With r2SCAN meta-GGA, we obtain for NiCoSn8 (space group C222) a theoretical density of 7.792 g/cm3, a mean nearest-neighbour distance of 2.683 Å, an a-axis lattice constant of 6.255 Å, a unit-cell parameter b of 11.86 Å, a c lattice constant of 6.135 Å and an average nearest-neighbor distance at the 8-coordinate Co site of 2.682 Å. Calculations on Hf6AlGaN (space group P3m1) with r2SCAN meta-GGA yield a theoretical density of 11.90 g/cm3, a mean nearest-neighbour distance of 2.401 Å, an a-axis lattice constant of 6.159 Å, a c lattice constant of 5.021 Å and an average nearest-neighbor distance at the 12-coordinate Al site of 3.070 Å. With r2SCAN meta-GGA, we obtain for Ge2Sb2Te3S2 (space group Cm) a theoretical density of 5.250 g/cm3, a mean nearest-neighbour distance of 2.631 Å, an a-axis lattice constant of 13.17 Å, a unit-cell parameter b of 5.855 Å, a c lattice constant of 9.484 Å and a β (conventional cell) of 133.7 °. With r2SCAN meta-GGA, we obtain for Cs4TaNb3N8 (space group P-4) a theoretical density of 5.379 g/cm3, a mean nearest-neighbour distance of 2.291 Å, an a-axis lattice constant of 6.211 Å, a c lattice constant of 8.830 Å and an average nearest-neighbor distance at the 4-coordinate Cs site of 3.368 Å. With GGA-PBEsol, we obtain for Cs4CrGeBr12 (space group R-3m) a theoretical density of 4.533 g/cm3, a mean nearest-neighbour distance of 2.751 Å, an a-axis lattice constant of 7.475 Å, a c lattice constant of 36.68 Å and an average nearest-neighbor distance at the 6-coordinate Ge site of 2.493 Å. Calculations on Pb4CuSe2Te3 (space group I4mm) with r2SCAN meta-GGA yield a theoretical density of 7.914 g/cm3, a mean nearest-neighbour distance of 2.904 Å, an a-axis lattice constant of 4.419 Å, a c lattice constant of 30.80 Å and an average nearest-neighbor distance at the 6-coordinate Cu site of 2.950 Å. With r2SCAN meta-GGA, we obtain for InAl4As4Sb (space group I-4m2) a theoretical density of 4.250 g/cm3, a mean nearest-neighbour distance of 2.510 Å, an a-axis lattice constant of 4.144 Å, a c lattice constant of 29.32 Å and an average nearest-neighbor distance at the 4-coordinate In site of 2.621 Å. Calculations on NaScTe2 (space group P6_3/mmc) with GGA-PBEsol yield a theoretical density of 4.714 g/cm3, a mean nearest-neighbour distance of 2.991 Å, an a-axis lattice constant of 4.161 Å, a c lattice constant of 15.18 Å and an average nearest-neighbor distance at the 6-coordinate Na site of 3.222 Å. Calculations on Mo6SnPb (space group Pm-3) (-0.75% biaxial strain parallel to (001)) with r2SCAN meta-GGA yield a theoretical density of 11.21 g/cm3, a mean nearest-neighbour distance of 2.599 Å, a smallest first-neighbour distance of tin of 2.839 Å, a longest Sn–neighbour distance in the first coordination sphere of 2.865 Å and a lattice strain Δd/d_0 of the (001) planes of 0.533 %. With r2SCAN meta-GGA, we obtain for Hf6NO (space group P-3) a theoretical density of 13.25 g/cm3, a mean nearest-neighbour distance of 2.231 Å, an a-axis lattice constant of 5.564 Å and a c lattice constant of 15.44 Å. Calculations on Fe3Pd (space group Pmmn) with r2SCAN meta-GGA yield a theoretical density of 8.677 g/cm3, a mean nearest-neighbour distance of 2.525 Å, an a-axis lattice constant of 4.401 Å, a unit-cell parameter b of 5.072 Å, a c lattice constant of 4.697 Å and an average nearest-neighbor distance at the 12-coordinate Fe site of 2.653 Å. With GGA-PBEsol, we obtain for LaYBi2 (space group P4/mmm) a theoretical density of 8.148 g/cm3, a mean nearest-neighbour distance of 3.200 Å, an a-axis lattice constant of 4.534 Å, a c lattice constant of 6.401 Å and an average nearest-neighbor distance at the 6-coordinate La site of 3.204 Å.